[DFT (PBEsol)] PtTi₆As₂ [P-62m, hexagonal]: lowest optical phonon at the zone centre (negative if imaginary) = 111.9 cm⁻¹, resistivity from phonons at 300 K (in the basal plane) = 97.83 μΩ cm, resistivity from phonons at 300 K (along c) = 25.57 μΩ cm, electron-phonon coupling constant λ = 0.434, electrons' mean free path at 300 K = 3.110 nm
[DFT (PBEsol)] HfSi2GeO8 [Cmm2]: lowest optical phonon at the zone centre (negative if imaginary) = 50.15 cm⁻¹, mean electronic relative permittivity = 4.231, long-wavelength refractive index (mean over directions) = 2.057
[DFT (PBEsol)] hexagonal tricobalt nitride, under uniaxial strain of +0.75% in the [0001] direction: lowest optical phonon at the zone centre (negative if imaginary) = 144.9 cm⁻¹
[DFT (PBEsol)] In₂P₂S₂Te₅Se [P1, triclinic], under uniaxial strain of +0.5% in the [010] direction: lowest optical phonon at the zone centre (negative if imaginary) = 26.06 cm⁻¹
[DFT (PBEsol)] HfTi2GaB [P4/mmm]: lowest optical phonon at the zone centre (negative if imaginary) = 106.7 cm⁻¹
[r2SCAN meta-GGA] CaSr₃O₄ [Pm-3m, cubic]: lowest optical phonon at the zone centre (negative if imaginary) = 87.29 cm⁻¹
[rVV10] Hf₂Se₃Te [P3m1, trigonal]: lowest optical phonon at the zone centre (negative if imaginary) = 20.61 cm⁻¹
[HSE06 hybrid DFT] Ag₄KCsRb₂Se₄ [C2/m, monoclinic]: lowest optical phonon at the zone centre (negative if imaginary) = 36.30 cm⁻¹
[PET-OMat-S (machine-learned potential)] BaAg2Te2 [P-3m1]: lowest optical phonon at the zone centre (negative if imaginary) = 31.41 cm⁻¹
[rVV10] Sn2HfS3Se3 [P3m1]: lowest optical phonon at the zone centre (negative if imaginary) = 18.32 cm⁻¹
[r2SCAN meta-GGA] PtSrSe₆ [P-1, triclinic]: lowest optical phonon at the zone centre (negative if imaginary) = 31.75 cm⁻¹
[DFT (PBEsol)] HfNb2Ru3N6 [P312]: lowest optical phonon at the zone centre (negative if imaginary) = 74.08 cm⁻¹
[DFT (PBEsol)] MgZn3S2Se2 [Amm2]: lowest optical phonon at the zone centre (negative if imaginary) = 55.67 cm⁻¹, mean electronic relative permittivity = 6.135, long-wavelength refractive index (mean over directions) = 2.477
[PET-OMat-S (machine-learned potential)] SrGaB2O6 [R-3], +1% biaxial strain in the (0001) plane: lowest optical phonon at the zone centre (negative if imaginary) = 111.2 cm⁻¹
[r2SCAN meta-GGA] rhombohedral bismuth, +1.6% (11-20) biaxial strain: lowest optical phonon at the zone centre (negative if imaginary) = 88.72 cm⁻¹
[DFT (PBEsol)] SnHgPb₃Te₅ [R3m, rhombohedral]: lowest optical phonon at the zone centre (negative if imaginary) = 30.51 cm⁻¹
[r2SCAN meta-GGA] AuSrBaP [F-43m, cubic]: lowest optical phonon at the zone centre (negative if imaginary) = 68.63 cm⁻¹, mean lattice thermal conductivity at 300 K = 1.127 W/(m K), mean lattice thermal conductivity at 300 K with a single isotope of each element = 1.128 W/(m K)
[DFT (PBEsol)] Ag₂MgGeSe₄ [I-4, tetragonal], under uniaxial strain of +1.6% in the [100] direction: lowest optical phonon at the zone centre (negative if imaginary) = 18.03 cm⁻¹
[r2SCAN meta-GGA] Sn₈RhRu₃ [P422, tetragonal]: lowest optical phonon at the zone centre (negative if imaginary) = 44.12 cm⁻¹
[HSE06+D3] CuAu-ordered copper aluminum diselenide: lowest optical phonon at the zone centre (negative if imaginary) = 63.54 cm⁻¹
[HSE06 hybrid DFT] TiNbAu [P4/nmm], at 4 GPa: lowest optical phonon at the zone centre (negative if imaginary) = 90.20 cm⁻¹
[HSE06 hybrid DFT] PtTaZr [P4/nmm, tetragonal]: lowest optical phonon at the zone centre (negative if imaginary) = 54.25 cm⁻¹
[SevenNet-0 (machine-learned potential)] CoV₃Hf₂ [R-3m, rhombohedral]: lowest optical phonon at the zone centre (negative if imaginary) = 50.80 cm⁻¹
[PET-OMat-S (machine-learned potential)] Al₂Cu₄Y [I4/mmm, tetragonal]: lowest optical phonon at the zone centre (negative if imaginary) = 109.4 cm⁻¹